We ran mTASK on monoclinic HfMg$_2$O$_4$ in C2/m and found that its calculated electronic band gap is 6.2 eV.
When a freestanding sheet of monoclinic TiHf$_2$Se$_4$Te$_2$ in Cm (1-layer) is calculated with r²SCAN+D3(BJ), the calculated electronic band gap is 0.0 eV.
We ran HISS on the (010) face of orthorhombic ordered In$_{0.6}$Al$_{0.4}$P$_{0.8}$As$_{0.2}$ in Imm2 (t$_{film}$ = 8.1 Å) and found that its calculated electronic band gap is 1.9 eV.
When the (100) face of tetragonal ordered In$_{0.2}$Ga$_{0.8}$Sb in I$\bar{4}$ (t$_{film}$ = 9.8 Å) is calculated with HSE06 hybrid DFT, the calculated electronic band gap is 1.2 eV.